Calculated properties

DFT (r2SCAN) predicts that potassium metaniobate [#38] has a highest frozen-ion linear electro-optic coefficient of 3.80 pm/V.
r2SCAN+rVV10 predicts that 1T-silicon ditelluride (T = 300 K) has a median group speed of heat-carrying modes in the direction of best heat conduction of 1.7 km s⁻¹ and a τ_median of heat carriers along the axis of largest κ of 12 ps.
r2SCAN + SOC gives electrons in the conduction band of AgOTeY [#129] a thermoelectric power (TEP) at room temperature with doping of 1e+18 per cubic centimetre of -585 uV/K, a thermoelectric power (TEP) at room temperature with doping of 1e+19 per cubic centimetre of -397 uV/K, a thermoelectric power (TEP) at room temperature with doping of 1e+20 per cubic centimetre of -240 uV/K and a thermoelectric power (TEP) at room temperature with doping of 1e+21 per cubic centimetre of -99 uV/K.
r2SCAN + SOC gives Bi₄CaO₉ [#13] (remark: The undoped crystal's own electrons and holes change the coefficient by 10 μV/K or more up to 10¹⁸ per cm³ at 900 K, and the second set's often at heavier doping and lower temperature too. Those values hang on the gap, and on giving electrons and holes the same relaxation time. r2SCAN usually makes a gap too narrow. HSE06 gives these bands a gap of 2.13 eV) an intrinsic S at 900 K of -271 uV/K.